formula  space group  case  functional  remark  result
Ag$_2$CuAsO$_4$  No. 1  Mo$_{\mathrm{As}}$  HSE06  -  transition level above valence band (+1/0) 0.99 eV; transition level below conduction band (+1/0) 0.11 eV
BaCaMgSbP  No. 36  La$_{\mathrm{Ba}}$  r²SCAN+rVV10 with HSE06 band edges  -  transition level above valence band (+1/0) 1.28 eV; transition level below conduction band (+1/0) 0.02 eV
LiGeBO$_4$  No. 82  N$_{\mathrm{O}}$  r²SCAN with HSE06 band edges  -  transition level above valence band (+3/+2) 0.30 eV; transition level below conduction band (+3/+2) 6.48 eV; transition level above valence band (+2/+1) 0.84 eV; transition level below conduction band (+2/+1) 5.95 eV; transition level above valence band (+1/0) 1.38 eV; transition level below conduction band (+1/0) 5.40 eV
stannite CuZn$_2$GaS$_4$  -  Fe$_{\mathrm{Zn}}$  DD-RSH-CAM  -  transition level above valence band (+2/0) 0.79 eV; transition level below conduction band (+2/0) 2.58 eV
Sr$_4$BiI$_5$  No. 12  V$_{\mathrm{Sr}}$, Wyckoff position 4i (0.17, 0, 0.11)  HSE06  further charges may be stable  transition level above valence band (-1/-2) 0.71 eV; transition level below conduction band (-1/-2) 1.28 eV
AgIn(SO$_4$)$_2$  No. 12  Cl$_{\mathrm{O}}$, Wyckoff position 4i (0.27, 0, 0.11)  r²SCAN with HSE06 band edges  -  transition level above valence band (+1/-1) 2.09 eV; transition level below conduction band (+1/-1) 2.22 eV
M-type YTaO$_4$  -  F$_{\mathrm{O}}$, 8f site, fractional coordinates 0.16, 0.29, 0.66  r²SCAN with HSE06 band edges  -  transition level above valence band (+1/0) 4.40 eV; transition level below conduction band (+1/0) 1.32 eV
Ba$_2$Mg$_3$F$_{10}$  No. 12  S$_{\mathrm{F}}$, Wyckoff position 4i (0.37, 0, 0.26)  r²SCAN with HSE06 band edges  further charges may be stable  transition level above valence band (+3/+2) 2.03 eV; transition level below conduction band (+3/+2) 7.46 eV; transition level above valence band (+2/+1) 2.58 eV; transition level below conduction band (+2/+1) 6.90 eV; transition level above valence band (+1/0) 3.17 eV; transition level below conduction band (+1/0) 6.31 eV
Ga$_2$GeO$_5$  No. 63  Sb$_{\mathrm{Ge}}$  HSE06  -  transition level above valence band (+1/-1) 4.36 eV; transition level below conduction band (+1/-1) 0.18 eV
LaBi3Te6  P21/m  Bi on Te's site, site 2e at 0.12 0.25 0.48  r²SCAN+rVV10 with HSE06 band edges  -  transition level above valence band (0/-1) 0.01 eV; transition level below conduction band (0/-1) 1.12 eV
theta-Al$_2$O$_3$  -  H$_{\mathrm{i}}$–V$_{\mathrm{Al}}$ pair  HSE06  v_Al–H_i(-4) may not be converged  transition level above valence band (-2/-4) 6.30 eV; transition level below conduction band (-2/-4) 0.27 eV
CdAl$_4$As$_4$Se  No. 160  V$_{\mathrm{Cd}}$  HSE06  further charges may be stable  transition level above valence band (-1/-2) 1.01 eV; transition level below conduction band (-1/-2) 1.23 eV